Simulation summary

gas-phase reaction of (η5-C5H5)Ni(NO) with CH3OH to form Ni(CH3O)(NO) and C5H6 by ωB97X-D3(BJ) (remark: spin-contaminated) -> bond length r(Ni–C) (reactant 1, reacting bond) 2.14 Å, MBO(Ni–C) for the reacting bond in the first reactant 1.74, Hirshfeld atomic charge on nickel in reactant 1 0.17 e